First-principles data

[DD-PBE0 on HSE06 geometries] quartz (SiO2) (space group P3221), Mg-Na pair (Mg_Si–Na_i), 0 charge state, S = 1/2, symmetry close to C1: N↑ − N↓ summed over all Mg atoms = -0.01 electrons, N↑ − N↓ summed over all Na atoms = 0.00 electrons, N↑ − N↓ summed over all O atoms = 1.01 electrons, N↑ − N↓ summed over all Si atoms = 0.00 electrons
[r2SCAN+rVV10] shorted capacitor of polar (Pca21) Hf0.5Zr0.5O2 (001) on Ti-ended TiN(111) and under Ir(111), 8 cation planes thick, ordered alloy, rock-salt TiN and fcc Ir strained to fit the film, abrupt single-domain model, polarization counted from cubic fluorite, polarized away from the top interface (remark: not checked against measurements; the top electrode is strained by up to 6.9%; the film became distorted at an interface): zero-field out-of-plane polarisation of the structure at the film centre, referenced to the cubic fluorite phase = 35.7 μC cm⁻², electric displacement field at the center of the film = 31.5 μC cm⁻², out-of-plane strain at the film center relative to bulk with the same in-plane lattice parameters = 0.6 %
[r²SCAN] Se-doped GaAlAs2 (P-4m2, 1.4×10²¹ cm⁻³, 6.25% of As sites substituted), chemically ordered alloy, periodic neutral impurities, r2SCAN lattice of the undoped host, spin-orbit coupling neglected (remark: the same calculation in HSE06 missed its lab check): optical band gap widening of the undoped host with the same number of electrons in the rigid-band model = 0.504 eV, optical effective mass m*_opt from rigidly filling the undoped host's conduction band with as many electrons = 0.366 m_e, unscreened plasma frequency ħω_p (rigid-band model of the undoped host, same electron density) = 2.27 eV
[PBEsol on HSE06 geometries] beta-Ga2O3 (space group C2/m), Zn on Ga's site next to Zr on Ga's site, charge +1, spin 1/2, on the Ga site with 4 O at a mean 1.84 Å and the Ga site with 6 O at a mean 2.00 Å, about C1 symmetry, nucleus: Ga with 6 O at 1.92 to 2.06 Å, 2.02 Å from the atom with the most spin (remark: the isotropic part lacks core polarization): isotropic hyperfine parameter a(⁶⁹Ga) = -42.7 MHz, axial hyperfine coupling constant b of ⁶⁹Ga (with A∥ = a + 2b) = -0.18 MHz